formula & space group & case & functional & surface energy per unit area [J m-2] \\
\hline
SnO$_2$ (tin oxide) & #154 & (0001) surface plane, 10.4 Å film & GGA-PBE & 0.6 \\